When Mg₃Ga₈Al₂Sn₃P₁₆ in #195 is calculated with r2SCAN meta-GGA, the bulk modulus B0 is 77 GPa. We ran r2SCAN meta-GGA on the (01-14) surface of Pt2Ti3Mo2N4 in P-3m1 (slab: large) and found that its H adsorption energy (r2SCAN) is -0.56 eV, its ΔE_OH* (r2SCAN) is -1.19 eV and its r2SCAN adsorption energy of H relative to that of OH is 0.63 eV. We ran vdW-DF-cx on Na₂BaBi₃TcO₁₃ in #146 and found that its magnetization M is 0.00 Bohr magnetons per atom. We ran DFT (PBEsol) on MgPtZn₂ in #139 and found that its average volume per atom is 14.5 Å³/atom. We ran r2SCAN meta-GGA on SrPd₄B in #191 and found that its mass density is 8.71 g/cm³, its signed distance to the hull of all other phases (positive above) is 7 meV atom⁻¹, its cohesive energy per atom is 4.61 eV per atom and its total DOS at the Fermi energy is 0.30 per eV per atom. We ran HSEsol on CuP₁₅ in #14 and found that its calculated Eg^dir is 1.85 eV, its mass density is 2.54 g/cm³ and its signed distance to the hull of all other phases (positive above) is 14 meV atom⁻¹. When InAlN₂ in #26 is calculated with r2SCANh, the formation enthalpy is -0.84 eV per atom. When SrLa₆Al₂ThN₆ in #38 is calculated with r2SCAN meta-GGA, the E_surf for the lowest-energy termination of the most easily formed face is 0.75 J/m^2 and the work function of the most stable termination of the lowest-energy surface is 2.17 eV. When TaAsO4 in Pca21 is calculated with r2SCAN meta-GGA, the average volume per atom is 14.8 Å³/atom. We ran r2SCAN+rVV10 on CdPtO₂(OH)₂ in #15 and found that its mass density is 7.33 g/cm³, its signed distance to the hull of all other phases (positive above) is 14 meV atom⁻¹ and its cohesive energy per atom is 3.94 eV per atom. When an interstitial Cu atom (Cuᵢ) in Mg₂Sn₃Se₈ in #198 is calculated with r2SCAN+rVV10 (remark: may include the filling of a band), the binding energy for single-Cu insertion is 0.18 eV. When a RbIrGa₄Ge₂(100) slab in #123 is calculated with r2SCAN meta-GGA, the work function φ is 3.99 eV. We ran r2SCAN meta-GGA on Ti31N38 in P-4m2 and found that its mass density is 4.25 g/cm³, its signed distance to the hull of all other phases (positive above) is 115 meV atom⁻¹, its cohesive energy per atom is 6.41 eV per atom and its total DOS at the Fermi energy is 0.31 per eV per atom. When a Sr₃LaZnRuO₈(102) slab in #38 is calculated with r2SCAN meta-GGA, the specific surface energy is 1.05 J/m^2. When Ca₄CdO₅ in #12 is calculated with HSE06 with spin-orbit coupling where it matters, at 300 K, the electron density-of-states effective mass (HSE06) is 0.43 mₑ. We ran HSE06 hybrid DFT on Mg₃Hg₂Be₅F₂₀ in #70 and found that its calculated Eg^dir is 6.00 eV. We ran r2SCAN meta-GGA on Ta2Si in I4/mcm and found that its magnetization M is 0.00 Bohr magnetons per atom. We ran G0W0@r2SCAN (with r2SCAN's spin-orbit coupling added) on ZnIn2Se4 in Fd-3m and found that its calculated smallest direct gap from G0W0 with spin-orbit coupling is 1.25 eV and its calculated energy difference between the lowest direct and fundamental quasiparticle gaps (G₀W₀ including spin–orbit coupling) is 0.09 eV. When Ti₄Ta₂PtAu₃C₄ in #166 is calculated with r2SCAN meta-GGA, the average volume per atom is 13.6 Å³/atom. We ran r2SCAN+rVV10 on the (110) surface of MoZn4In7Sn4Sb16 in P-4 and found that its specific surface energy is 0.66 J/m^2. We ran HSE06, as a correction to r2SCAN on a fergusonite-type SmTaO₄(010) slab (against: SiC) (remark: 4f levels left out) and found that its HSE06-calculated ionization energy (IE) is 8.35 eV and its electron affinity χ calculated with HSE06 is 2.67 eV. When a WMoO₆(011̄5) slab in #160 is calculated with r2SCAN meta-GGA (remark: may be polar), the specific surface energy is 0.92 J/m^2. We ran a search for hops corrected in HSE06 (with a learned potential, which alone relaxed some or all structures) on Li₂HfO₃ in #12 (ion: H, by: interstitial, directions: 1) and found that its hydrogen interstitial migration energy along the most favorable pathway (HSE06) is 0.43 eV. We ran r2SCAN meta-GGA on Al₃W₄N₈ in #194 and found that its magnetization M is 0.00 Bohr magnetons per atom.